When a Sb atom occupying a N lattice site (SbN) in β-trisilicon tetranitride (on N bonded to 3 Si at 1.74 Å on average, magnetization 1 μB per cell at charge +1 and 0 μB per cell at charge 0) is calculated with HISS (remark: it has rearranged away from the named sites; one charge is never the lowest (negative U)), the ΔQ (+1/0) is 2.53 amu^½ Å and the ΔR_max between charge states +1 and 0 is 0.37 Å.
When K in an interstitial position (K_i) in quartz (silicon dioxide) (space group #154) (M_tot = 1 μ_B at q = 0, M_tot = 0 μ_B at q = -1, metastable state at q = -1) is calculated with DD-r2SCAN (remark: one charge is never the lowest (negative U)), the ΔQ (0/-1) is 3.95 amu^½ Å and the ΔR_max between charge states 0 and -1 is 0.28 Å.
When H in an interstitial position (H_i) in 4H-carborundum (M_tot = 1 μ_B at q = 0, M_tot = 0 μ_B at q = -1, metastable state at q = -1) is calculated with DFT-HSE06 (remark: one charge is never the lowest (negative U)), the ΔQ (0/-1) is 1.09 amu^½ Å and the ΔR_max between charge states 0 and -1 is 0.19 Å.
When a N-vacancy complex (NSi–VSi) in c-elemental silicon (spin magnetic moments of 1 and 0 μB in charge states 0 and -1, respectively) is calculated with HISS (remark: the spin is unsure), the ΔQ (0/-1) is 4.16 amu^½ Å and the ΔR_max between charge states 0 and -1 is 0.44 Å.
When Tc at the Hf position in m-HfO2 (N↑ − N↓ equivalent to 1 μB at q = -2 and 0 μB at q = -3) is calculated with HISS (remark: one charge is never the lowest (negative U)), the ΔQ (-2/-3) is 6.78 amu^½ Å and the ΔR_max between charge states -2 and -3 is 0.80 Å.
When interstitial Ga in wurtzite GaN (space group P63mc) (net spin 0 μB at charge +3 and 1 μB at charge +2) is calculated with DD-r2SCAN, the ΔQ (+3/+2) is 2.94 amu^½ Å and the ΔR_max between charge states +3 and +2 is 0.17 Å.
When Se on O's site in InGaZnO4 (space group P2/m) (with its cations ordered, on the O site with 1 Ga + 3 In neighbours at a mean 2.15 Å, net spin 0 μB at charge +6 and 1 μB at charge +5, in a metastable form at charge +6) is calculated with DFT-r2SCAN (remark: it has rearranged away from the named sites; the same atoms are lower as another defect; one charge is never the lowest (negative U); an unsure charge correction; one charge would lose its carrier to a band), the ΔQ (+6/+5) is 7.66 amu^½ Å and the ΔR_max between charge states +6 and +5 is 0.83 Å.